Computed values

When 2H-GaSb is calculated with r²SCAN+rVV10, the mean electron mass is 0.12 electron masses. Experiment gives GaSb (zincblende, F-43m) an electron mass of 0.041 m_e (295 K).
When TmNiGe$_3$ (Cmmm, No. 65) is calculated with r2SCAN meta-GGA, the mean Bader basin volume (Tm) is 15.6 Å³, the mean Bader basin volume (Ni) is 13.9 Å³ and the mean Bader basin volume (Ge) is 19.2 Å³.